DFT results

Crystal & Symmetry & Method & ε′(633 nm) & Dielectric loss factor ε″ at 633 nm wavelength \\
\hline
Sc$_{3}$Zr$_{2}$Sb$_{3}$ & P6$_{3}$/mcm & DFT (r2SCAN) & 3.8 & 13 \\
La6Ru2PdBr3 & C2/m & r²SCAN+rVV10 & 6.7 & 11 \\
Ta$_{2}$RhAu & P4mm & DFT (r2SCAN) & 12 & 24 \\
TbZn$_{2}$ & Imma & DFT (r2SCAN) & -6.6 & 14 \\
Mg6IrIn2 & Immm & DFT (r2SCAN) & -0.82 & 27 \\
Na9Sn4 & P63/mmc & DFT (r2SCAN) & 8.0 & 11 \\
AgIn$_{3}$ & R$\bar{3}$m & DFT (r2SCAN) & -31 & 27 \\
RuRhZnSi & F$\bar{4}$3m & DFT (r2SCAN) & 4.0 & 12 \\
Sr$_{3}$Fe$_{2}$ScO$_{9}$ & P$\bar{3}$m1 & r²SCAN+U & 3.8 & 3.8 \\
Fe$_{4}$RhPt & F$\bar{4}$3m & DFT (r2SCAN) & 1.6 & 27 \\
FeCo$_{3}$ & P4/mmm & DFT (r2SCAN) & -8.8 & 23 \\
ZrNi4Ga & F-43m & DFT (r2SCAN) & -2.8 & 19 \\
MgPtCuGa & F$\bar{4}$3m & DFT (r2SCAN) & -8.5 & 3.8 \\
HfNiGa$_{2}$ & I4mm & DFT (r2SCAN) & 8.3 & 23 \\
HfMoSb$_{4}$ & Cm & DFT (r2SCAN) & 15 & 26 \\
La3Si3Cl2 & C2/m & r²SCAN+rVV10 & 7.1 & 12 \\